{"formula": "Hf₃S₅Te", "case": "neutral vacant sulfur site (site 4 of 5) in a sheet, supercell of 27 atoms", "xc": "r2SCAN+rVV10", "remark": "doubtful", "work function [eV]": 4.66}
{"formula": "Fe2Co2PtNi", "sg": "P4/mmm", "xc": "PBE", "density of states within about 0.2 eV of the Fermi level [states/eV per atom]": 0.889, "spin polarisation near the Fermi level [%]": -66.62, "largest spin moment on one atom [μB]": 2.797, "shear modulus (Hill average) [GPa]": 69.00, "Young's modulus (Hill average) [GPa]": 185.3, "elastic constant C11 [GPa]": 241.4}
{"formula": "ordered Ta₀.₅Nb₀.₅N", "sg": "Pmm2", "xc": "PBEsol", "density of states within about 0.2 eV of the Fermi level [states/eV per atom]": 0.084}
{"formula": "HfPtSe₃Te", "sg": "P3m1", "case": "titanium substitutional on hafnium, 1-in-4 replacement", "xc": "PBE+D3(BJ)", "density of states within about 0.4 eV of the Fermi level [states/eV per atom]": 0.299}
{"formula": "Na₂Au", "sg": "I4/mcm", "case": "(1 0 1) face, t_film = 6.6 Å", "xc": "PBEsol", "work function [eV]": 2.73}
{"formula": "CsCaBr₃", "sg": "P6₃/mmc", "case": "neutral vacant calcium site, supercell of 30 atoms", "xc": "r²SCAN", "remark": "doubtful: the cell's symmetry or starting geometry may have kept it from a lower structure", "calculated widest gap near the Fermi level [eV]": 4.750, "calculated gap between filled and empty levels [eV]": 0.000}
{"formula": "chalcopyrite AgGaS₂", "case": "neutral vacant silver site, supercell of 32 atoms", "xc": "PBEsol", "mean outward shift of the defect site's first shell of neighbours [Å]": -0.153, "largest shift of a host atom [Å]": 0.168}
{"formula": "TaMo₃S₆Te₂", "sg": "P6̄m2", "case": "neutral vacant tellurium site, supercell of 36 atoms", "xc": "PBE+D3(BJ)", "density of states within about 0.4 eV of the Fermi level [states/eV per atom]": 0.253}
{"formula": "In₃GaN₂As₂", "sg": "Pm", "xc": "SevenNet-l3i5 (machine-learned potential)", "formation energy [eV/atom]": 0.07}
{"formula": "Bi₂O₂Se", "sg": "I4/mmm", "case": "(1 0 0) face, t_film = 7.9 Å", "xc": "PBE", "surface energy [J/m2]": 0.39}
{"formula": "Al2PAs", "sg": "R3m", "xc": "HSE03", "calculated band gap [eV]": 1.89}
{"formula": "Fe₃NiB₄", "sg": "Pm", "xc": "PBE", "remark": "doubtful: it includes the strain energy of another functional's geometry", "formation energy [eV/atom]": -0.35}
{"formula": "hexagonal CdTe", "case": "(101̄0) face, t_film = 15.9 Å", "xc": "HSE06@PBE", "ionization energy [eV]": 5.65, "measured": "CdTe (phase not stated): ionisation energy = 5.78 eV (photothreshold)"}
{"formula": "ordered Sn₀.₅Si₀.₅O₂", "sg": "P2₁", "case": "neutral vacant oxygen site (site 3 of 4), supercell of 24 atoms", "xc": "HSE06", "calculated widest gap near the Fermi level [eV]": 3.031, "calculated gap between filled and empty levels [eV]": 3.031}
{"formula": "InGaAl₂N₄", "sg": "I4̄", "case": "(1 0 0) face, t_film = 11.5 Å", "xc": "rVV10", "calculated smallest direct gap [eV]": 0.532}
{"formula": "InGaAl₂O₆", "sg": "R3", "case": "neutral antisite gallium on the indium sublattice, supercell of 40 atoms", "xc": "HSE06@PBE", "calculated widest gap near the Fermi level [eV]": 4.515, "calculated gap between filled and empty levels [eV]": 4.515}
{"formula": "Hf₂PS₂Cl", "sg": "Pm", "case": "2D sheet, 4-layer", "xc": "rev-vdW-DF2", "remark": "doubtful", "electron affinity [eV]": 5.51}
{"formula": "ordered W₀.₅Mo₀.₅O₃", "sg": "P4mm", "xc": "LAK", "remark": "doubtful: it includes the strain energy of another functional's geometry", "formation energy [eV/atom]": -2.26}
{"formula": "SnSi₂", "sg": "I4/mmm", "xc": "PBEsol", "calculated band gap [eV]": 0.00}
{"formula": "CoCuGeSi", "sg": "Pmn2₁", "case": "(0 1 0) face, t_film = 16.9 Å", "xc": "LDA", "calculated band gap [eV]": 0.00}
{"formula": "ferroelectric LiTaO3", "sg": "R3c", "case": "(11-20) surface, 5.1 Å film", "xc": "RPBE", "calculated smallest direct gap [eV]": 3.836, "measured": "bulk LiTaO3 (R3c): smallest direct gap = 4.9 eV (298 K)"}
{"formula": "c-BAs", "case": "(1 1 0) face, t_film = 15.2 Å", "xc": "PBEsol", "electron affinity [eV]": 4.90}
{"formula": "CdBi₂O₆", "sg": "Pmn2₁", "xc": "r²SCAN", "density [g/cm³]": 8.167, "mean distance to the nearest neighbour [Å]": 2.113, "lattice constant a [Å]": 7.985, "lattice constant b [Å]": 5.770, "lattice constant c [Å]": 5.528, "mean distance from Cd to its 6 nearest neighbours [Å]": 2.325}
{"formula": "Hf₃TaSi₈", "sg": "C222", "xc": "r²SCAN", "density of states within about 0.4 eV of the Fermi level [states/eV per atom]": 0.225}
{"formula": "ScBiO₂S", "sg": "P6̄m2", "case": "neutral antisite scandium on the bismuth sublattice, supercell of 30 atoms", "xc": "HSE06", "calculated widest gap near the Fermi level [eV]": 2.618, "calculated gap between filled and empty levels [eV]": 2.618}
{"formula": "ordered Mg₀.₅Zn₀.₅O", "sg": "P3m1", "case": "(112̄0) face, t_film = 4.9 Å", "xc": "SevenNet-l3i5+D3(BJ) (machine-learned potential)", "surface energy [J/m2]": 1.44}
{"formula": "ordered Ge₀.₅Si₀.₅O₂", "sg": "P2₁", "case": "(0 0 1) face, t_film = 7.0 Å", "xc": "PBEsol", "mean distance to the nearest neighbour [Å]": 1.628, "distance between the film's outermost nuclei [Å]": 6.516, "shortest distance between two atoms [Å]": 1.622}
{"formula": "Ti₂NbAl₃", "sg": "P3̄m1", "case": "indium substitutional on aluminum (11-fold site), 1-in-18 replacement", "xc": "PBEsol", "lattice constant a [Å]": 4.520, "lattice constant c [Å]": 5.506, "mean distance from the doped site to its 11 nearest neighbours [Å]": 2.889, "change in volume per atom [%]": 0.904}
{"formula": "cubic Laves phase NaAu₂", "case": "hafnium substitutional on sodium, 1-in-8 replacement", "xc": "PBE", "substitution energy [eV]": 1.56}
{"formula": "BP", "sg": "P6₃/mmc", "case": "2D sheet, 5-layer", "xc": "rev-vdW-DF2", "mean distance to the nearest neighbour [Å]": 1.853, "height between the outermost atoms [Å]": 14.30, "mean spacing of the layers [Å]": 3.574}
{"formula": "B1 ZnO", "case": "(0 0 1) face, t_film = 8.5 Å", "xc": "PBEsol+D3(BJ)", "ionization energy [eV]": 4.87, "measured": "ZnO (P63mc): ionisation energy = 7.3 eV (n-type, depends on adsorbed gases)"}
{"formula": "Hf₈Al₃Ge", "sg": "P422", "xc": "PET-OMat-S (machine-learned potential)", "shear modulus (Hill average) [GPa]": 60.81, "Young's modulus (Hill average) [GPa]": 154.9, "highest zone-centre vibration of the computed cell [cm⁻¹]": 392.5, "energy of mixing from Hf2Ge and Hf2Al in the I4/mcm structure [meV/atom]": -16.42, "Poisson's ratio (Hill average)": 0.274, "longitudinal speed of sound in a polycrystal [km/s]": 4.234}